When a Si atom (in C3H7Cl2Si; bonded to C and 2 Cl, and to O of the surface) of the adsorbed product of the step O-H* + Si(nPr)Cl3 → O-Si(nPr)Cl2* + HCl on silanol-terminated SiO2 (α-cristobalite, (101) face) with 4.9 single ≡Si–OH sites per nm² (coverage 0.61 per nm²) is calculated with PBEsol ΔSCF on r2SCAN+rVV10 geometries (remark: its lab check passed, but had no case like this; the product may have lower forms), the core-level Si 2p3/2 binding energy (from the vacuum level of the adsorbate-free surface, calibrated to one measured line) is 108.32 eV and the core-level Si 2p3/2 binding-energy shift (relative to the substrate's own line) is -0.08 eV. We ran r2SCAN ΔSCF on r2SCAN+rVV10 geometries on a surface Si atom (bonded to 2 Si, and to 2 F of the adsorbate; 1.1 Å above the adsorbate-free surface's top heavy atom) beside reacted F2 (split into 2 × F (on Si)) on hydrogen-passivated Si(110) surface with one H per outermost Si atom (coverage 0.80 per nm²) (remark: other products may be lower) and found that its core-level Si 2p3/2 binding energy (from the vacuum level of the adsorbate-free surface, calibrated to one measured line) is 106.34 eV, its core-level Si 2p3/2 binding-energy shift (relative to the substrate's own line) is 2.45 eV, its initial-state part of the Si 2p3/2 shift (relative to the substrate's own line) is 1.38 eV and its final-state (screening) part of the Si 2p3/2 shift (relative to the substrate's own line) is 1.07 eV. When a Si atom (in H7NSi3; bonded to 2 H and N, and to Ni of the surface) of reacted trisilylamine (split into H7NSi3 (on Ni and Si), H (on Si) and H (on Ni)) on clean NiSi(010) (Pnma setting, b the shortest axis) (coverage 0.89 per nm²) is calculated with r2SCAN ΔSCF on r2SCAN+rVV10 geometries (remark: its lab check passed, but had no case like this; the thin slab distorts; the surface is metastable, as it has a lower form; other products may be lower), the core-level Si 2p3/2 binding energy (from the Fermi level, calibrated to one measured line) is 100.35 eV, the core-level Si 2p3/2 binding-energy shift (relative to the substrate's own line) is 0.78 eV, the initial-state part of the Si 2p3/2 shift (relative to the substrate's own line) is 0.07 eV and the final-state (screening) part of the Si 2p3/2 shift (relative to the substrate's own line) is 0.71 eV. When a surface Si atom (bonded to 4 N; 3.6 Å below the adsorbate-free surface's top heavy atom) beside reacted CF3COOH (split into C2F3O2 (on Si) and H (on N)) on amorphous Si3N4 slab terminated by NH2 (4.3 nm⁻²) and NH (4.3 nm⁻²) (coverage 0.86 per nm²) is calculated with r2SCAN ΔSCF on r2SCAN+rVV10 geometries (remark: its lab check passed, but had no case like this; one small patch, and a learned potential made the glass; the surface is metastable, as it has a lower form; other products may be lower), the core-level Si 2p3/2 binding energy (from the vacuum level of the adsorbate-free surface, calibrated to one measured line) is 105.53 eV, the core-level Si 2p3/2 binding-energy shift (relative to the substrate's own line) is 0.30 eV, the initial-state part of the Si 2p3/2 shift (relative to the substrate's own line) is 0.30 eV and the final-state (screening) part of the Si 2p3/2 shift (relative to the substrate's own line) is 0.00 eV. When a surface Si atom (bonded to 3 Co and Si, and to O of the adsorbate; level with the adsorbate-free surface's top heavy atom) beside reacted H2O2 (split into OH (on Si) and OH (on Co and Si)) on clean Si-Co-Si trilayer-terminated CoSi2(111) (coverage 0.91 per nm²) is calculated with r2SCAN ΔSCF on r2SCAN+rVV10 geometries (remark: its lab check passed, but had no case like this; other products may be lower), the core-level Si 2p3/2 binding energy (from the Fermi level, calibrated to one measured line) is 99.60 eV, the core-level Si 2p3/2 binding-energy shift (relative to the substrate's own line) is 0.21 eV, the initial-state part of the Si 2p3/2 shift (relative to the substrate's own line) is 0.19 eV and the final-state (screening) part of the Si 2p3/2 shift (relative to the substrate's own line) is 0.02 eV.